PET-MAD-S 1.6 (machine-learned potential) run on Hg5MgSe4Te2 in #156, -1% isotropic strain within the (0001) plane finished: lowest optical phonon at the zone centre (negative if imaginary) = 15.74 cm⁻¹